DFT results

| crystal | theory | remark | result |
|---|---|---|---|
| Pb2O3(10-1)/ZnCr2O4(110) | r2SCAN+rVV10 | - | work of separation 2.28 J/m2; minimum interfacial distance 1.78 Å; interfacial dipole energy -0.64 eV |
| ScPd3 on SiGe(001) | r2SCAN with HSE06 band edges | this method failed its lab check | barrier height Φ_Bn 0.78 eV; barrier height Φ_Bp 0.26 eV |
| Ta on GaSb(110) | DFT-r2SCAN | - | specific interface energy γ_i 0.88 J/m2 |
| tetragonal YSi2(001)/CsCl(110) | r2SCAN+rVV10 | - | minimum interfacial distance 3.26 Å; interfacial dipole energy 0.81 eV |